DFT results

r²SCAN+rVV10 gives a C adatom on the hollow site with a dangling bond and three Si back-bonds, near the SiO₂ interface on polar 4H-SiC faces (model 3) (0.5 Å into the amorphous SiO2 from interface 1, the Si face, (0001), of 4H-SiC against SiO2, total charge 0, reaction: C• + H2 → C-H + H) (remark: one path at one site in one model; the same calculation in HSE06 missed its lab check) an ETS relative to neutral DB + H₂(g) of 0.34 eV and a ΔE(∞), reactants and products each at infinite separation of -0.04 eV.